{"compound": "Ti3C2N", "space_group": "I4/mmm", "method": "DFT-PBEsol", "volume per atom [Å³ per atom]": 10}
{"compound": "ordered Mg₀.₂Cd₀.₈Se", "space_group": "R3m", "system": "(0001)-plane biaxial strain: +2.4%", "method": "DFT-HSE06", "calculated lowest direct bandgap [eV]": 1.597, "E_strain [meV atom⁻¹]": 8.792, "average of the two in-plane principal stresses (tension taken as positive) [GPa]": 2.024}